Computed values

compound & symmetry & theory & computed band gap (including any spin-orbit correction) minus the self-trapped hole level depth [eV] \\
\hline
YTa₇O₁₉ & P6̄c2 & derived from HSE06, and from the study of self-trapping (r²SCAN, with the carrier's self-interaction removed), with any spin-orbit correction & 2.66 \\
Sr2PbO4-type Cd₂SnO₄ & - & derived from HSE06, and from the study of self-trapping (r²SCAN+rVV10, with the carrier's self-interaction removed), with any spin-orbit correction & 1.58 \\